Simulation summary

| Formula | Space group | Case | Theory | Total carbon spin population [electrons] | Total cadmium spin population [electrons] | Total silicon spin population [electrons] |
|---|---|---|---|---|---|---|
| 4H-SiC | P63mc | Cd on Si's site, 4H polytype, charge -1, spin 1/2, on the hexagonal site of Si, about C1 symmetry | r2SCAN on HSE06 geometries | 0.89 | 0.08 | 0.04 |